Q: What does DFT (PBEsol) give for Rb2TiBr5 [P4/mmm]?
A: The formation energy is -1.64 eV/atom.

Task: estimate the r2SCAN meta-GGA result for ordered Ta0.5Nb0.5NiSi [Pmn2_1] (at 16 GPa).
Answer: longest distance from Si to its first shell of neighbours 2.600 Å and change in volume -5.936 %

Task: estimate the TPSS result for CsCl-type strontium telluride [Pm-3m] (at 2 GPa).
Answer: electron effective mass 0.36 m_e

Task: estimate the PET-OMat-S+D3(BJ) (machine-learned potential) result for InGa5Te3Se3 [Cm].
Answer: lowest optical phonon at the zone centre (negative if imaginary) 38.51 cm⁻¹